crystal	symmetry	system	functional	remark	result	expt.
AlAs6GaIn4	Cm, no. 8	(001) biaxial strain, ε = +1.6%	DFT (r2SCAN)	-	cell length a 18.70 Å; lattice parameter b 4.279 Å; c lattice constant 8.352 Å; ρ 5.138 g cm⁻³; average nearest-neighbour interatomic distance 2.570 Å; minimum first-shell distance around In 2.630 Å	-
PdV5	C2/m, no. 12	-	DFT-PBEsol	-	bulk modulus B 209 GPa	-
CaFeP2Rh	C2, no. 5	-	DFT-PBEsol	doubtful: it relaxed to a cell whose proportions differ from the given one's by over 8%	average DOS within approximately ±0.4 eV of the Fermi level 0.499 states/eV per atom; energy difference ΔE with respect to the I-4m2 ordered configuration -30.92 meV/atom	-
VMo3	Fm-3m	-	HISS	-	calculated electronic band gap 0.00 eV	-
hcp Al	P6_3/mmc, no. 194	under uniaxial strain of +1.6% in the [0001] direction	HSE12s	-	average DOS within approximately ±0.2 eV of the Fermi level 0.365 states/eV per atom; ⟨v_F⟩ 16.63 10⁵ m/s	-
PTeU	P4/nmm, no. 129	-	AM05+U+SOC	-	average DOS within approximately ±0.2 eV of the Fermi level 0.323 states/eV per atom; maximum spin magnetic moment on a single atom 1.448 Bohr magnetons; maximum absolute site-resolved orbital moment m_orb 3.455 Bohr magnetons	PTeU (UGeTe type, I4/mmm): ordered moment = 1.4 μB (for U)
GeSi3	P-4m2, no. 115	-	MACE-MPA-0 (machine-learned potential)	-	isotropic shear modulus μ (Hill approximation) 45.68 GPa; E_Hill 115.1 GPa; c11 150.8 GPa; c12 28.00 GPa; c13 59.94 GPa; c33 122.3 GPa	-
As2LaNi	P4/nmm, no. 129	(001) biaxial strain, ε = +1%	SCAN+rVV10	-	average DOS within approximately ±0.2 eV of the Fermi level 0.694 states/eV per atom	-